Calculated properties

Within scalar-relativistic MP2, the isolated neutral Ne–Ca diatomic system (lowest electronic state found, relative to the separate atoms) (remark: not checked against measurements) is found to have a pair potential V(r) at r = 1.5 Å of 7.086 eV, a pair potential V(r) at r = 1.6 Å of 4.688 eV, a pair potential V(r) at r = 1.8 Å of 2.122 eV, a pair potential V(r) at r = 2 Å of 1.065 eV, a pair potential V(r) at r = 2.2 Å of 0.620 eV and a pair potential V(r) at r = 2.4 Å of 0.412 eV.

the isolated neutral H–Ru diatomic system (lowest electronic state found, relative to the separate atoms) was studied in scalar-relativistic ωB97M-V (remark: not checked against measurements), where its pair potential V(r) at r = 0.6 Å equals 58.40 eV, its pair potential V(r) at r = 0.7 Å equals 32.25 eV, its pair potential V(r) at r = 0.8 Å equals 17.73 eV, its pair potential V(r) at r = 0.9 Å equals 9.295 eV, its pair potential V(r) at r = 1 Å equals 4.228 eV and its pair potential V(r) at r = 1.1 Å equals 1.138 eV.

Within scalar-relativistic CCSD(T), the isolated neutral N–Pt diatomic system (lowest electronic state found, relative to the separate atoms) (remark: not checked against measurements) is found to have a pair potential V(r) at r = 0.2 Å of 8550.1 eV, a pair potential V(r) at r = 0.25 Å of 5271.2 eV, a pair potential V(r) at r = 0.3 Å of 3436.7 eV, a pair potential V(r) at r = 0.35 Å of 2303.6 eV, a pair potential V(r) at r = 0.4 Å of 1595.4 eV and a pair potential V(r) at r = 0.45 Å of 1139.9 eV.

the isolated neutral W–Hg diatomic system (lowest electronic state found, relative to the separate atoms) was studied in scalar-relativistic MP2 (remark: not checked against measurements; lacks spin-orbit coupling, which matters here; less sure, as one determinant describes the pair poorly), where its pair potential V(r) at r = 1.8 Å equals 11.36 eV.